{"formula": "cesium tetrafluoroborate", "sg": "P4/nbm", "xc": "HSE06", "calculated minimum direct energy gap [eV]": 9.48, "volumetric mass density [g/cm^3]": 3.25, "formation energy with respect to competing phases [meV atom⁻¹]": 22, "expt.": "CsBF4 (barite type, Pnma): density 3.305 g/cm³"}
{"formula": "MnHfBr6", "sg": "P-31c", "xc": "PBEsol+DMFT at 600 K", "proportion of states on the magnetic ions at that gap's poorer edge [%]": 0.0}
{"formula": "LiGeBO4", "sg": "I212121", "xc": "HSE06", "calculated minimum direct energy gap [eV]": 5.95}
{"formula": "NaNbSe2", "sg": "P63/mmc", "xc": "PBE", "volumetric mass density [g/cm^3]": 5.48, "formation energy with respect to competing phases [meV atom⁻¹]": 13, "cohesive energy (E_coh) [eV per atom]": 4.34}
{"formula": "Rb4CdV5O15Cl", "sg": "P4", "xc": "r2SCAN", "electronic contribution to the dielectric constant from r2SCAN": 3.30}
{"formula": "AgAuCd2", "sg": "Fm-3m", "xc": "r2SCAN", "shear modulus of elasticity [GPa]": 18, "Young's modulus [GPa]": 50}
{"formula": "B20 osmium monosilicide", "xc": "r2SCAN", "calculated band gap [eV]": 0.6, "expt.": "band gap 0.34 eV (cubic)"}
{"formula": "K4Cu2Sb3Te8", "sg": "C2/m", "case": "no spin", "xc": "r2SCAN", "formation enthalpy [eV per atom]": -0.6}
{"formula": "CoRhO4", "sg": "Fdd2", "xc": "r2SCAN", "volume per atom [Å³/atom]": 9}
{"formula": "Hf3Zr2CoSb3", "sg": "P63/mcm", "xc": "r²SCAN+rVV10", "volumetric mass density [g/cm^3]": 10.50, "cohesive energy (E_coh) [eV per atom]": 5.68, "N(E_F) [per eV per atom]": 0.545}
{"formula": "Mn4GeAs", "sg": "P4mm", "xc": "r2SCAN", "magnetic moment [μB per atom]": 0.0}
{"formula": "PdBe2", "sg": "Fm-3m", "xc": "r2SCAN", "volume per atom [Å³/atom]": 13}